Computed values

Mn2Rh3Sb [P-3m1], V substituting for Mn, 1 in 12
functional: GGA-PBEsol
substitution energy: 0.29 eV

Ti4CP2N [P-3m1], As_P defect, 1 in every 8 substituted
functional: mBEEF
remark: doubtful: it includes the strain energy of another functional's geometry
substitution energy: 0.51 eV

beta-gallium selenide, Co_Se defect, 1 in every 16 substituted
functional: r2SCAN+D3(BJ)
substitution energy: 4.27 eV

Ge3SiC [Cm], N substituting for C (next to 3 Ge and 1 Si), 1 in 6
functional: BLYP
remark: doubtful: it includes the strain energy of another functional's geometry
substitution energy: -0.12 eV

CdPdLa [P31m], Li_Pd defect (next to 3 Cd and 6 La), 1 in every 9 substituted
functional: r2SCAN+SOC
remark: doubtful: it includes the strain energy of another functional's geometry
substitution energy: 1.88 eV

Bi2LuO4At [P4/mmm], Mg_Bi defect, 1 in every 8 substituted
functional: HSE
remark: doubtful: it includes the strain energy of another functional's geometry
substitution energy: -1.56 eV

NiBa3O5 [I4/mcm], N_O defect (next to 6 Ba), 1 in every 20 substituted
functional: r2SCAN+rVV10
remark: doubtful: it includes the strain energy of another functional's geometry
substitution energy: 4.58 eV

As2Se3 [C2/m], Nb substituting for As (3-fold site), 1 in 12
functional: r²SCAN
remark: doubtful: it includes the strain energy of another functional's geometry
substitution energy: -0.92 eV